Computed values

Formula & Case & Theory & Remark & Adsorption energy, defined as E(adsorbate/surface) − E(surface) − E(free adsorbate) [eV] \\
\hline
HNMe2 adsorbed on α-cristobalite SiO2(101) with 4.9 single silanols per nm² & coverage 0.61 per nm², intact & RPBE-D3//r2SCAN+rVV10 & the same calculation in r2SCAN+rVV10 missed its lab check & -0.82 \\